Sn2S3Se (Pm), sheet, 1 layer | r²SCAN+rVV10 | theoretical energy gap 1.37 eV
rhombohedral ordered In0.5Al0.5Sb(11-20) surface (#160), thickness t = 6.8 Å | GGA-PBE | theoretical energy gap 0.19 eV
cubic PdFeMnSi (#216) | GGA-PBEsol | theoretical energy gap 0.00 eV
monoclinic AlTlPAs(010) surface (#6), thickness t = 14.6 Å | HSE06+D3(BJ) | theoretical energy gap 1.30 eV